Computed values

formula  functional  remark  result
amorphous Si0.5K0.3P0.11Na0.09O1.47  r²SCAN+rVV10  a learned potential made the glass  density (d) 2.391 g/cm³; elastic modulus (E) 37.7 GPa; average number of nearest neighbors per cation 4.93; average bond length d_avg 2.188 angstrom; formation energy per atom (E_form) -2.72 eV/atom
amorphous Si86Al14 oxide  a learned potential  -  mass per unit volume 2.229 g/cm³; atomic number density 66.89 atoms/nm³; coordination number averaged over all cations 4.002
amorphous Sb5S50Te45  r²SCAN+rVV10  a learned potential made the glass  density (d) 4.328 g/cm³; elastic modulus (E) 16.3 GPa; average coordination number 2.22; average bond length d_avg 2.520 angstrom; formation energy per atom (E_form) 0.101 eV/atom
amorphous lanthanum zirconium oxynitride (La0.7Zr0.3O1.004N0.43)  r²SCAN+rVV10  a learned potential made the glass  density (d) 5.917 g/cm³; elastic modulus (E) 82.2 GPa; average number of nearest neighbors per cation 5.85; average bond length d_avg 2.383 angstrom; formation energy per atom (E_form) -3.00 eV/atom
amorphous silicon magnesium oxynitride (Si0.69Mg0.31O1.127N0.376)  r²SCAN+rVV10  a learned potential made the glass  density (d) 2.764 g/cm³; elastic modulus (E) 123 GPa; average number of nearest neighbors per cation 4.22; average bond length d_avg 1.802 angstrom; formation energy per atom (E_form) -2.46 eV/atom
amorphous aluminum silicon oxynitride (Al0.5Si0.5O0.857N0.595)  r²SCAN+rVV10  a learned potential made the glass  density (d) 2.986 g/cm³; elastic modulus (E) 172 GPa; average number of nearest neighbors per cation 4.18; average bond length d_avg 1.771 angstrom; formation energy per atom (E_form) -2.24 eV/atom
amorphous Ni0.72La0.18Au0.1  DFT (r2SCAN)  a learned potential made the glass  density (d) 9.262 g/cm³; average coordination number 11.2; average bond length d_avg 2.739 angstrom; formation energy per atom (E_form) -0.153 eV/atom
amorphous W55Ir40Au5  DFT (r2SCAN)  a learned potential made the glass  density (d) 19.69 g/cm³; average coordination number 12.1; average bond length d_avg 2.809 angstrom; formation energy per atom (E_form) 0.121 eV/atom
amorphous S0.5Se0.41Ge0.09  r²SCAN+rVV10  a learned potential made the glass  density (d) 3.160 g/cm³; elastic modulus (E) 10.6 GPa; average coordination number 2.18; average bond length d_avg 2.231 angstrom; formation energy per atom (E_form) 0.00552 eV/atom
amorphous B0.39Zn0.3Si0.26P0.05O1.53  r²SCAN+rVV10  a learned potential made the glass  density (d) 2.978 g/cm³; elastic modulus (E) 61.2 GPa; average number of nearest neighbors per cation 3.74; average bond length d_avg 1.666 angstrom; formation energy per atom (E_form) -2.42 eV/atom
amorphous Zn78Ga12Al10 oxide  r²SCAN+rVV10  a learned potential made the glass  density (d) 5.187 g/cm³; elastic modulus (E) 92.6 GPa; average number of nearest neighbors per cation 4.17; average bond length d_avg 1.948 angstrom; formation energy per atom (E_form) -1.79 eV/atom
amorphous Al0.45Si0.3Y0.25O1.65  r²SCAN+rVV10  a learned potential made the glass  density (d) 3.466 g/cm³; elastic modulus (E) 103 GPa; average number of nearest neighbors per cation 4.85; average bond length d_avg 1.939 angstrom; formation energy per atom (E_form) -3.31 eV/atom
amorphous La0.5Si0.43Ti0.07O1.75  a learned potential  -  mass per unit volume 4.612 g/cm³; atomic number density 67.67 atoms/nm³; coordination number averaged over all cations 5.764
amorphous Cu0.71Si0.19Nb0.1  DFT (r2SCAN)  a learned potential made the glass  density (d) 7.868 g/cm³; average bond length d_avg 2.594 angstrom; formation energy per atom (E_form) -0.0382 eV/atom
amorphous S0.43Ge0.3As0.27  a learned potential  -  mass per unit volume 3.546 g/cm³; atomic number density 38.27 atoms/nm³; average coordination number 2.85
amorphous Si40Y28Al22B10 oxide  r²SCAN+rVV10  a learned potential made the glass  density (d) 3.309 g/cm³; elastic modulus (E) 78.4 GPa; average number of nearest neighbors per cation 4.67; average bond length d_avg 1.911 angstrom; formation energy per atom (E_form) -3.22 eV/atom
amorphous Si0.5K0.26Na0.24O1.25  r²SCAN+rVV10  a learned potential made the glass  density (d) 2.359 g/cm³; elastic modulus (E) 38.3 GPa; average number of nearest neighbors per cation 4.82; average bond length d_avg 2.227 angstrom; formation energy per atom (E_form) -2.70 eV/atom
amorphous silicon aluminum oxynitride (Si0.61Al0.39O0.722N0.722)  r²SCAN+rVV10  a learned potential made the glass  density (d) 2.906 g/cm³; elastic modulus (E) 174 GPa; average number of nearest neighbors per cation 4.12; average bond length d_avg 1.758 angstrom; formation energy per atom (E_form) -2.02 eV/atom
amorphous hafnium lutetium aluminum oxynitride (Hf0.83Lu0.12Al0.05O0.766N0.766)  r²SCAN+rVV10  a learned potential made the glass  density (d) 9.729 g/cm³; elastic modulus (E) 159 GPa; average number of nearest neighbors per cation 5.72; average bond length d_avg 2.136 angstrom; formation energy per atom (E_form) -2.68 eV/atom
amorphous La0.51Ti0.35Nb0.14O1.81  r²SCAN+rVV10  a learned potential made the glass  density (d) 5.434 g/cm³; elastic modulus (E) 93.7 GPa; average number of nearest neighbors per cation 6.56; average bond length d_avg 2.279 angstrom; formation energy per atom (E_form) -3.54 eV/atom
amorphous Fe0.66B0.26Nb0.08  DFT (r2SCAN)  a learned potential made the glass  density (d) 7.357 g/cm³; average coordination number 11.9; average bond length d_avg 2.469 angstrom; formation energy per atom (E_form) -0.0209 eV/atom
amorphous Ta0.5La0.28Nb0.22O2.22  r²SCAN+rVV10  a learned potential made the glass  density (d) 6.718 g/cm³; elastic modulus (E) 85.7 GPa; average number of nearest neighbors per cation 6.31; average bond length d_avg 2.160 angstrom; formation energy per atom (E_form) -3.22 eV/atom
amorphous Ge0.5Se0.39Si0.11  r²SCAN+rVV10  a learned potential made the glass  density (d) 4.507 g/cm³; elastic modulus (E) 40.6 GPa; average coordination number 3.21; average bond length d_avg 2.439 angstrom; formation energy per atom (E_form) -0.0753 eV/atom
amorphous Ge35Se65  r²SCAN+rVV10  a learned potential made the glass  density (d) 4.230 g/cm³; elastic modulus (E) 16.1 GPa; average coordination number 2.69; average bond length d_avg 2.385 angstrom; formation energy per atom (E_form) -0.199 eV/atom
amorphous Al38Si37Y25 oxynitride with 29% N  a learned potential  -  mass per unit volume 3.539 g/cm³; atomic number density 80.32 atoms/nm³; coordination number averaged over all cations 4.729
amorphous Se0.45Ga0.28As0.22Sb0.05  r²SCAN+rVV10  a learned potential made the glass  density (d) 4.873 g/cm³; elastic modulus (E) 34.9 GPa; average coordination number 3.13; average bond length d_avg 2.480 angstrom; formation energy per atom (E_form) -0.371 eV/atom
amorphous Al40Si30Y30 oxynitride with 23% N  r²SCAN+rVV10  a learned potential made the glass  density (d) 3.683 g/cm³; elastic modulus (E) 127 GPa; average number of nearest neighbors per cation 4.82; average bond length d_avg 1.990 angstrom; formation energy per atom (E_form) -2.87 eV/atom
amorphous zirconium lanthanum oxynitride (Zr0.75La0.25O1.364N0.341)  r²SCAN+rVV10  a learned potential made the glass  density (d) 5.712 g/cm³; elastic modulus (E) 121 GPa; average number of nearest neighbors per cation 6.34; average bond length d_avg 2.246 angstrom; formation energy per atom (E_form) -3.25 eV/atom
amorphous Sb39Ga21Te40  r²SCAN+rVV10  a learned potential made the glass  density (d) 5.722 g/cm³; elastic modulus (E) 28.5 GPa; average coordination number 3.10; average bond length d_avg 2.776 angstrom; formation energy per atom (E_form) -0.0947 eV/atom
amorphous Zn54Sn25Ga21 oxide  r²SCAN+rVV10  a learned potential made the glass  density (d) 5.803 g/cm³; elastic modulus (E) 101 GPa; average number of nearest neighbors per cation 4.72; average bond length d_avg 1.994 angstrom; formation energy per atom (E_form) -1.71 eV/atom
amorphous Si0.77B0.23Ox  r²SCAN+rVV10  a learned potential made the glass  density (d) 2.151 g/cm³; elastic modulus (E) 50.5 GPa; average number of nearest neighbors per cation 3.76; average bond length d_avg 1.575 angstrom; formation energy per atom (E_form) -2.87 eV/atom
amorphous indium zinc tin oxide (Zn/(In+Zn+Sn) = 0.22, Sn/(In+Zn+Sn) = 0.09)  r²SCAN+rVV10  a learned potential made the glass  density (d) 6.628 g/cm³; elastic modulus (E) 99.3 GPa; average number of nearest neighbors per cation 5.36; average bond length d_avg 2.123 angstrom; formation energy per atom (E_form) -1.72 eV/atom